Simulation summary

Task: estimate the GGA-PBEsol result for Mg5ZnO6 (P31m).
Answer: highest zone-centre vibration of the computed cell 553.4 cm⁻¹ and energy of mixing from ZnO and MgO in the P63mc structure -3.562 meV/atom

Task: estimate the MS0 result for NbTaW (Imma).
Answer: volume 17.8 Å³ per atom

Q: What does PET-OMat-S (machine-learned potential) give for CuZn2AlTe4 (I-42m)?
A: The volume is 28.7 Å³ per atom.

Task: estimate the r²SCAN result for Pd2Cu2InSn (I4mm) (-0.8% biaxial strain in the (110) plane).
Answer: lowest optical phonon at the zone centre (negative if imaginary) 70.87 cm⁻¹

Task: estimate the BLYP result for CuAuV2O6 (R3).
Answer: mean electron mass 2.51 electron masses

Task: estimate the HSE06+D3 result for Xe (P6_3/mmc) (at 3 GPa).
Answer: volume 45.5 Å³ per atom

Q: What does MACE-MPA-0 (machine-learned potential) give for RbPdH3 (P6_3/mmc)?
A: The energy of formation is -0.26 eV per atom.

Q: What does r²SCAN give for MgHg3Te4 (R3m) (remark: doubtful)?
A: The mean lattice thermal conductivity at 300 K is 1.084 W/(m K), the lattice thermal conductivity along the c axis at 300 K is 0.650 W/(m K) and the mean lattice thermal conductivity at 300 K with a single isotope of each element is 1.090 W/(m K).

Task: estimate the r²SCAN result for VTaC (P2_1/m) (on the lattice of TiTaC).
Answer: mean distance to the nearest neighbour 2.123 Å and mean distance from the V site to its 3 nearest neighbours 2.087 Å

Q: What does r²SCAN give for Be2SnGeP4 (I-4)?
A: The calculated band gap is 1.18 eV.

Task: estimate the LDA (VWN) result for NiSn (P6_3/mmc) (+1.5% uniaxial strain along [0001], other dimensions held).
Answer: density of states within about 0.2 eV of the Fermi level 0.546 states/eV per atom and mean Fermi velocity 6.772 10⁵ m/s

Task: estimate the r²SCAN result for Ti3Bi (P6_3/mmc).
Answer: density 7.905 g/cm³, mean distance to the nearest neighbour 2.878 Å, lattice constant a 5.950 Å, lattice constant c 4.831 Å and mean distance from Bi to its 12 nearest neighbours 2.992 Å